Calculations on antifluorite K2Te with r2SCAN+rVV10, quasi-harmonic to first order yield an average linear CTE at 300 K (r2SCAN) of 24.7 ppm/°C, an average Grüneisen parameter at 300 K (r2SCAN) of 1.21 and a (∂P/∂T)_V at 300 K (r2SCAN) of 1.10 MPa/K. Calculations on CoLi4H4 (I4/m) with r2SCAN+rVV10 yield a largest atomic magnetic moment of 1.06 μ_B, a saturation magnetisation μ_0M_s of 0.16 T, a magnitude of the spin polarisation of the Fermi-level density of states of 100 % and an energy of the lowest non-ferromagnetic order relative to the ferromagnetic state of 45 meV per magnetic atom.